Computed values

DFT-HSE06 gives Si substituting for N (site 5 of 8) in InAl7N8 (space group Pm) (1 in 16) a substitution energy of 8.81 eV.

BEEF-vdW gives Br(I) (next to 3 Mg) in Mg2VI6 (space group P-1, #2) (on 1 of 24 sublattice sites) a substitution energy of -0.58 eV.